Within r2SCAN+rVV10, the (01-1) surface of Ti$_2$Se$_9$ (P-1) (terminated by 3 Se, with Se beneath) is found to have a tensile surface stress averaged over directions of 0.1 N/m.

Within r2SCAN meta-GGA, the (0001) surface of Li$_3$DySb$_2$ (P-3m1) (terminated by half a plane of Li, with Li and Sb beneath) is found to have a tensile surface stress averaged over directions of 0.0 N/m.